Computed values

PBE run on SiGe(100) surface in I-4m2, film thickness: 5.9 Å, termination: H (remark: doubtful: it includes the strain energy of another functional's geometry) finished: surface energy relative to the bulk and H2 molecules = 0.237 J/m²
r2SCAN run on lonsdaleite Ge(10-11) surface, film thickness: 7.7 Å, termination: H (remark: doubtful: it includes the strain energy of another functional's geometry) finished: surface energy relative to the bulk and H2 molecules = 0.482 J/m²
LDA run on c-Si(001) surface, film thickness: 9.6 Å, termination: H finished: surface energy relative to the bulk and H2 molecules = 0.353 J/m²
PET-OMat-S (machine-learned potential) run on 3C-SiC(110) surface, film thickness: 6.2 Å, termination: H finished: surface energy relative to the bulk and H2 molecules = -0.200 J/m²
PBEsol run on tin germanide (SnGe) in P6_3mc, (10-10) slab, film thickness: 11.2 Å, termination: H finished: surface energy relative to the bulk and H2 molecules = 0.379 J/m²